{"formula": "PbI2 (lead iodide)", "case": "freestanding sheet, strained +1% along both in-plane axes", "xc": "rSCAN", "direction-averaged hole mass m_h (harmonic mean) [m0]": 1.342, "strain energy [meV per atom]": 0.753, "mean in-plane 2D stress (positive = tensile) [N/m]": 0.193}
{"formula": "tetragonal Ba2Al2O5", "sg": "P4/mmm", "case": "under an applied pressure of 5 GPa", "xc": "DFT (r2SCAN)", "remark": "doubtful", "direction-averaged hole mass m_h (harmonic mean) [m0]": 1.021}